Simulation summary

orthorhombic ethanedinitrile (C2N2) (Pbca), under 3 GPa pressure; HSE06+D3; first-shell C bond distance (max.) 1.151 Å; change in cell volume -20.82 %